First-principles data

At the transition-state theory on optB88-vdW//r²SCAN+rVV10 level, MoOCl4 adsorbed on H/Si(100)-(2×1) at one H per dimer atom (1.18 nm² cell) (remark: not checked against measurements; an electron probably moves on adsorption) shows a molecular desorption activation energy from the local Arrhenius slope at 250 °C of 0.81 eV, a lg(k_des/s⁻¹), molecular desorption, T = 150 °C of 6.9, a lg(k_des/s⁻¹), molecular desorption, T = 250 °C of 8.8, a lg(k_des/s⁻¹), molecular desorption, T = 350 °C of 10.0 and a lg(k_des/s⁻¹), molecular desorption, T = 450 °C of 10.9. At the transition-state theory on r²SCAN+rVV10 level, bis(ethylcyclopentadienyl)ruthenium adsorbed on a full inhibitor layer of CF3C2H4SH (bound by CF3C2H4SH → C3H4SF3* + ½ H2; 5.6 per nm²), less one molecule per cell, on bare TiN(100) (1.78 nm² cell) (remark: not checked against measurements; with estimated vibrations) shows a molecular desorption activation energy from the local Arrhenius slope at 250 °C of 0.60 eV, a log10 of the desorption prefactor of the molecularly adsorbed species in s⁻¹ at 250 °C of 18.2, a lg(k_des/s⁻¹), molecular desorption, T = 150 °C of 11.0 and a lg(k_des/s⁻¹), molecular desorption, T = 250 °C of 12.4. At the transition-state theory on rev-vdW-DF2//r²SCAN+rVV10 level, MoF6 adsorbed on Ge(100)-(2×1), with one H on each dimer atom (1.28 nm² cell) (remark: not checked against measurements; an electron probably moves on adsorption) shows a molecular desorption activation energy from the local Arrhenius slope at 250 °C of 0.55 eV, a lg(k_des/s⁻¹), molecular desorption, T = 150 °C of 8.1, a lg(k_des/s⁻¹), molecular desorption, T = 250 °C of 9.4, a lg(k_des/s⁻¹), molecular desorption, T = 350 °C of 10.2 and a lg(k_des/s⁻¹), molecular desorption, T = 450 °C of 10.8. According to transition-state theory on rev-vdW-DF2//r²SCAN+rVV10, HfCl4 adsorbed on a full inhibitor layer of (dimethylamino)trimethylsilane (bound by SiMe3(NMe2) + H* → SiC3H9* + C2H7N; 2.8 per nm²), less one molecule per cell, on Co native oxide surface model: wurtzite CoO(0001), 5.7 OH/nm², all bridging (1.40 nm² cell) (remark: not checked against measurements; this method nearly closes the oxide's gap; with estimated vibrations) has a molecular desorption activation energy from the local Arrhenius slope at 250 °C of 2.92 eV, a lg(k_des/s⁻¹), molecular desorption, T = 150 °C of -16.9, a lg(k_des/s⁻¹), molecular desorption, T = 250 °C of -10.2 and a lg(k_des/s⁻¹), molecular desorption, T = 350 °C of -5.7. According to transition-state theory on rev-vdW-DF2//r²SCAN+rVV10, bis(ethylcyclopentadienyl)ruthenium adsorbed on a full inhibitor layer of aniline (bound by aniline → C6H6N* + ½ H2; 2.4 per nm²), less one molecule per cell, on pristine Ta(110) (1.23 nm² cell) (remark: not checked against measurements; with estimated vibrations) has a molecular desorption activation energy from the local Arrhenius slope at 250 °C of 2.17 eV, a lg(k_des/s⁻¹), molecular desorption, T = 150 °C of -7.9, a lg(k_des/s⁻¹), molecular desorption, T = 250 °C of -2.9 and a lg(k_des/s⁻¹), molecular desorption, T = 350 °C of 0.4. At the transition-state theory on r²SCAN+rVV10 level, Mo(CO)6 adsorbed on a full inhibitor layer of (dimethylamino)dimethyl(octyl)silane (bound by SiMe2(nOct)(NMe2) + H* → SiC10H23* + C2H7N; 2.8 per nm²), less one molecule per cell, on amorphous SiO₂ with 4.1 OH per 100 Å² of surface (1.45 nm² cell) (remark: not checked against measurements; a better pose may have been missed; one patch of a glass that a learned potential made; the reference layer relaxed to a lower form; the slab has a lower form; with estimated vibrations) shows a molecular desorption activation energy from the local Arrhenius slope at 250 °C of 0.41 eV, a log10 of the desorption prefactor of the molecularly adsorbed species in s⁻¹ at 250 °C of 16.4, a lg(k_des/s⁻¹), molecular desorption, T = 150 °C of 11.6 and a lg(k_des/s⁻¹), molecular desorption, T = 250 °C of 12.5. At the transition-state theory on r²SCAN+rVV10 level, MoCl5 adsorbed on a full inhibitor layer of aniline (bound by aniline + OH* → C6H6N* + H2O; 4.6 per nm²) on hydroxyl-covered (-111) face of monoclinic-phase HfO₂ with 2.3 singly coordinated and 2.3 bridging OH species per nm² (1.31 nm² cell) (remark: not checked against measurements; with estimated vibrations) shows a molecular desorption activation energy from the local Arrhenius slope at 400 °C of 0.53 eV, a log10 of the desorption prefactor of the molecularly adsorbed species in s⁻¹ at 400 °C of 16.5, a lg(k_des/s⁻¹), molecular desorption, T = 250 °C of 11.4 and a lg(k_des/s⁻¹), molecular desorption, T = 400 °C of 12.6. At the transition-state theory on optB88-vdW//r²SCAN+rVV10 level, bis(ethylcyclopentadienyl)ruthenium adsorbed on pristine Rh(111) (0.99 nm² cell) (remark: not checked against measurements; crowded by its periodic images; its electronic state is in doubt; r2SCAN+rVV10's magnetism here may be an artefact; the adsorbed molecule has a nearly broken bond) shows a molecular desorption activation energy from the local Arrhenius slope at 250 °C of 2.32 eV, a lg(k_des/s⁻¹), molecular desorption, T = 150 °C of -9.2, a lg(k_des/s⁻¹), molecular desorption, T = 250 °C of -3.9, a lg(k_des/s⁻¹), molecular desorption, T = 350 °C of -0.3 and a lg(k_des/s⁻¹), molecular desorption, T = 450 °C of 2.2. At the transition-state theory on rev-vdW-DF2//r²SCAN+rVV10 level, tetrakis(dimethylamido)hafnium adsorbed on a full inhibitor layer of aniline (bound by aniline → C6H6N* + ½ H2; 2.7 per nm²), less one molecule per cell, on pristine W(110) (1.48 nm² cell) (remark: not checked against measurements; with estimated vibrations) shows a molecular desorption activation energy from the local Arrhenius slope at 250 °C of 0.76 eV, a lg(k_des/s⁻¹), molecular desorption, T = 150 °C of 10.0, a lg(k_des/s⁻¹), molecular desorption, T = 250 °C of 11.7 and a lg(k_des/s⁻¹), molecular desorption, T = 350 °C of 12.9. At the transition-state theory on r²SCAN+rVV10 level, HfCl4 adsorbed on a full inhibitor layer of (3-aminopropyl)triethoxysilane (bound by APTES → SiC9H22NO3* + H*; 1.7 per nm²), less one molecule per cell, on a-Si₃N₄ with 4.3 NH₂/nm² and 4.3 NH/nm² (1.16 nm² cell) (remark: not checked against measurements; one patch of a glass that a learned potential made; the slab has a lower form; with estimated vibrations) shows a molecular desorption activation energy from the local Arrhenius slope at 250 °C of 2.36 eV, a log10 of the desorption prefactor of the molecularly adsorbed species in s⁻¹ at 250 °C of 18.8, a lg(k_des/s⁻¹), molecular desorption, T = 150 °C of -9.3, a lg(k_des/s⁻¹), molecular desorption, T = 250 °C of -3.9 and a lg(k_des/s⁻¹), molecular desorption, T = 350 °C of -0.3. According to transition-state theory on rev-vdW-DF2//r²SCAN+rVV10, MoF6 adsorbed on amorphous InGaZnO4 with 6.9 OH per nm² (1.16 nm² cell) (remark: not checked against measurements; a lower, reacted state exists; includes a rearrangement of the surface; one patch of a glass that a learned potential made; the slab has a lower form) has a molecular desorption activation energy from the local Arrhenius slope at 250 °C of 1.69 eV, a lg(k_des/s⁻¹), molecular desorption, T = 150 °C of -2.3, a lg(k_des/s⁻¹), molecular desorption, T = 250 °C of 1.6, a lg(k_des/s⁻¹), molecular desorption, T = 350 °C of 4.2 and a lg(k_des/s⁻¹), molecular desorption, T = 450 °C of 6.0. According to transition-state theory on rev-vdW-DF2//r²SCAN+rVV10, tetrakis(tert-butoxo)hafnium adsorbed on amorphous Al2O3 with 7.2 F per nm² (2.22 nm² cell) (remark: not checked against measurements; includes a rearrangement of the surface; one patch of a glass that a learned potential made; the slab has a lower form) has a molecular desorption activation energy from the local Arrhenius slope at 250 °C of 2.12 eV, a lg(k_des/s⁻¹), molecular desorption, T = 150 °C of -1.6, a lg(k_des/s⁻¹), molecular desorption, T = 250 °C of 3.2, a lg(k_des/s⁻¹), molecular desorption, T = 350 °C of 6.5 and a lg(k_des/s⁻¹), molecular desorption, T = 450 °C of 8.8. At the transition-state theory on optB88-vdW//r²SCAN+rVV10 level, (tert-butylimido)tris(dimethylamido)tantalum adsorbed on a full inhibitor layer of (dimethylamino)trimethylsilane (bound by SiMe3(NMe2) → SiC5H14N* + ½ H2; 2.0 per nm²), less one molecule per cell, on pristine Mo(110) (1.54 nm² cell) (remark: not checked against measurements; with estimated vibrations) shows a molecular desorption activation energy from the local Arrhenius slope at 250 °C of 2.56 eV, a lg(k_des/s⁻¹), molecular desorption, T = 150 °C of -7.3, a lg(k_des/s⁻¹), molecular desorption, T = 250 °C of -1.4 and a lg(k_des/s⁻¹), molecular desorption, T = 350 °C of 2.5. At the transition-state theory on r²SCAN+rVV10 level, HfCl4 adsorbed on a full inhibitor layer of 1,3-diisopropylimidazol-2-ylidene (bound by IiPr → IiPr*; 1.3 per nm²) on pristine Cu(111) (1.48 nm² cell) (remark: not checked against measurements; it binds more strongly between the inhibitors; rates may be too high at low temperature; with estimated vibrations) shows a molecular desorption activation energy from the local Arrhenius slope at 250 °C of 0.44 eV, a log10 of the desorption prefactor of the molecularly adsorbed species in s⁻¹ at 250 °C of 16.5, a lg(k_des/s⁻¹), molecular desorption, T = 150 °C of 11.2, a lg(k_des/s⁻¹), molecular desorption, T = 250 °C of 12.3 and a lg(k_des/s⁻¹), molecular desorption, T = 350 °C of 12.9. At the transition-state theory on HSE06-D3(BJ)//r²SCAN+rVV10 level, (1,3-cyclohexadiene)(p-cymene)ruthenium adsorbed on amorphous MoO₃ with 4.1 OH/nm² (model of the native oxide on Mo) (1.46 nm² cell) (remark: not checked against measurements; one patch of a glass that a learned potential made) shows a molecular desorption activation energy from the local Arrhenius slope at 250 °C of 1.62 eV, a lg(k_des/s⁻¹), molecular desorption, T = 150 °C of -0.6, a lg(k_des/s⁻¹), molecular desorption, T = 250 °C of 3.1, a lg(k_des/s⁻¹), molecular desorption, T = 350 °C of 5.6 and a lg(k_des/s⁻¹), molecular desorption, T = 450 °C of 7.4. According to transition-state theory on rev-vdW-DF2//r²SCAN+rVV10, RuO4 adsorbed on a full inhibitor layer of diethyl sulfide (bound by Et2S → C2H5S* + C2H5*; 2.5 per nm²), less one molecule per cell, on pristine Ru(0001) (1.57 nm² cell) (remark: not checked against measurements; a structure isn't fully relaxed; with estimated vibrations) has a molecular desorption activation energy from the local Arrhenius slope at 250 °C of 4.05 eV, a lg(k_des/s⁻¹), molecular desorption, T = 150 °C of -30.6, a lg(k_des/s⁻¹), molecular desorption, T = 250 °C of -21.3 and a lg(k_des/s⁻¹), molecular desorption, T = 350 °C of -15.1.